## Ba1 O6 Sr1 Ti2 (Pm), biaxially strained by +0.8% in the (100) plane
rVV10 results
hole effective mass (harmonic mean over directions): 1.191 m₀